First-principles data

the aqueous cleavage of the Si-O bond of SiF3-OAs(OH)2 (a cluster model of arsenic-doped oxide) by H3PO4, 3 further explicit waters, etchant at 1 mol/L, associative path by LC-ωPBE-D3(BJ)/SMD//B3LYP-D4 (remark: this method missed its lab check) -> Gibbs energy change ΔG for forming the prereaction complex from the separated reactants at 25 °C 13.3 kJ mol⁻¹, relative Gibbs energy of TS1 (Si-O formation, 25 °C, separated reactants taken as zero) 26.4 kJ mol⁻¹, ΔG(INT1, adduct) at 25 °C relative to separated reactants 10.7 kJ mol⁻¹, relative free energy of TS2 at 25 °C (Si-O bond formation, separated reactants taken as zero) 37.7 kJ mol⁻¹, G(INT2, adduct) − G(separated reactants) at 25 °C 22.6 kJ mol⁻¹, relative free energy ΔG of the adduct INT3 at 25 °C with the separated reactants as reference 16.0 kJ mol⁻¹
hydroxyl-terminated β-Ga2O3(010), 5.8 terminal OH and 5.8 bridging OH per nm², reaction OH* + CF3COOH → O2CCF3* + H2O (surface group's replacement), surface cell area 1.37 nm² by r2SCAN+rVV10 -> Ga-O bond length of the newly formed bond in the product 2.19 Å
Si(110) with a full top-site H termination (one H per top Si atom) after adsorbing 0.8 HCl per nm², surface unit cell of 1.25 nm² by r2SCAN+rVV10 (remark: a rebuilt layer, which a real surface needn't reach; from a provisional projection) -> bond-averaged Cl-Si ICOHP for added Cl atoms with Si coordination number 1 -6.64 eV, mean ICOBI per Cl–Si bond, added Cl with 1 Si neighbors 0.84
3C-silicon carbide (F-43m), Cu_{C} center, charge state +3, Cu relaxed off-center, resembling an interstitial–vacancy pair by HSE (remark: from a small supercell, whose images affect the defect strongly) -> on-site spring constant k_min of copper in the most compliant direction 9.4 eV/Å², middle eigenvalue of the on-site force-constant matrix of Cu 14.3 eV/Å², largest eigenvalue of the on-site force-constant matrix of Cu 14.3 eV/Å²
YCu2Si2 (I4/mmm) by PBEsol + Boltzmann transport (remark: the same calculation in r2SCAN missed its lab check) -> ρa(373 K), phonon-limited 12.3 μΩ-cm, electron-phonon resistivity at 373 K along [001] 11.5 μΩ-cm, orientationally averaged phonon-limited resistivity at 373 K 12.1 μΩ-cm
SiCl4 adsorbed on the α-cristobalite SiO2 (101) surface (4.9 single silanols nm⁻²), not dissociated, surface concentration 0.61E14 cm-2 by r2SCAN+rVV10 -> net Bader charge of the adsorbate 0.01 e, vacuum energy level shift on adsorption 0.01 eV
titanium (Ti) (P6_3/mmc), Ta_Ti at the (0001) I2 stacking fault by PBEsol on r2SCAN geometries (remark: not checked against measurements) -> E_seg at the site nearest the fault plane, negative for binding -0.166 eV
P21/c monoclinic phase of HfO2 with Ca dopants at 9.38% of cation sites and charge-neutralizing O vacancies at 4.69% of sites, fully relaxed, single Hf29Ca3O61 SQS by GGA-PBEsol (remark: not checked against measurements; the polar phase is strongly distorted; a more distorted form of the stress-free polar phase is lower) -> E − E_Pca2_1 -17.5 meV per formula unit
amorphous Si3N4, surface groups: 4.3 NH2/nm² + 4.3 NH/nm², reaction N-H* + MoCl5 → N-MoCl4* + HCl at a full inhibitor layer of methanesulfonic acid (bound by MeSO3H + NH2* → CH3SO3* + NH3; 3.4 per nm²), 1.16 nm² surface unit cell by optB88-vdW//r2SCAN+rVV10 (remark: not checked against measurements; its edge-sharing tetrahedra may be unusually reactive; one patch of a glass that a learned potential made; the slab has a lower form) -> final-state energy with products adsorbed, relative to reactants at infinite separation -0.46 eV, reaction energy from the separated reactants to the separated products -0.06 eV
cobalt disilicide (CoSi2) (Fm-3m), W_{Co} center by RPBE on r2SCAN geometries (remark: not checked against measurements) -> dissolution energy of W with elemental bulk W and Co as reference states 3.11 eV
the aqueous cleavage of the Ge-O bond of GeCl(OH)2-OGeH3 (a cluster model of GeO2) by HF with H3O⁺, 3 further explicit waters, etchant at 1 mol/L, its parts already together, associative path by r2SCAN-D4/SMD//B3LYP-D4 (remark: this method missed its lab check; the change with temperature is unreliable) -> log10 k (Eyring, per bond, k in s⁻¹, 80 °C, 1 M preassociated etchant) 5.9
tetragonal (P42/nmc) Hf0.5Zr0.5O2:Al with Al at a cation-site fraction of 6.25% and compensating V_O at an O-site fraction of 1.56%, film constrained in plane to the (001) net of the polar phase, biaxially strained by -1%, own lowest-energy orientation, alloy modeled by one Hf15Zr15Al2O63 SQS by r2SCAN+rVV10 (remark: this method missed its lab check) -> relative energy (polar Pca2_1 film = 0) 14.1 meV per formula unit
H-covered GaP(001)-2×2, reaction SiH4(g) + H* → SiH3* + H2(g) (exchange with a surface group; the molecule's H atom bonds to the surface group's H atom, and the rest of the molecule stays on the surface) at a surface P atom, one hydrogen atom per dimer, 1.18 nm² surface cell by r2SCAN+rVV10 -> d(H–H) at the TS (bond formed) 0.91 Å, R(Si-H) in the transition-state geometry, bond broken 1.84 Å, R(P-H) in the transition-state geometry, bond broken 1.89 Å, lower limit of the transition-state imaginary frequency 538 cm⁻¹
decomposition of adsorbed BOC(CH3)(CHC(CH3)(O)) to adsorbed acetylacetonate and adsorbed atomic boron on the (111) surface of copper, acac: acetylacetonate by harmonic transition-state theory on r2SCAN+rVV10//rev-vdW-DF2 (remark: the same calculation in rev-vdW-DF2 missed its lab check on barriers) -> log10 of the forward rate coefficient in s⁻¹ at 200 °C -7.2, log10 of the forward rate coefficient in s⁻¹ at 300 °C -3.7, log10 of the forward rate coefficient in s⁻¹ at 400 °C -1.3, log10 of the reverse rate constant in s⁻¹ at 300 °C, per site at unit coverages 9.1
F/IrAl(110) adlayer system with atomic F on the mixed Al/Ir termination, 1.02 nm² surface supercell by optB88-vdW//rev-vdW-DF2 (remark: not checked against measurements; the surface itself rearranges; may be far too high, as forms that rebuild the surface were set aside) -> ΔEf per adsorbate at 11.7 nm^-2 vs. F2(g), mean -3.57 eV, ΔEf per adsorbate at 13.7 nm^-2 vs. F2(g), mean -3.58 eV
germanium (Ge) (Fd-3m), Ge recoil, primary knock-on atom with 4 bonds to germanium, 0 K simulation cell of 144 atoms, launched roughly 3° off [110] and 37° from head-on toward a bonded neighbor, launch line passing 0.2 Å from the germanium atom 4.0 Å ahead by r2SCAN molecular dynamics -> maximum displacement of the primary knock-on atom after a recoil of 20.6 eV 5.51 Å, maximum displacement of the primary knock-on atom after a recoil of 24.8 eV 5.67 Å, maximum displacement of the primary knock-on atom after a recoil of 29.7 eV 6.11 Å, maximum displacement of the primary knock-on atom after a recoil of 32.6 eV 7.46 Å, maximum displacement of the primary knock-on atom after a recoil of 35.7 eV 7.82 Å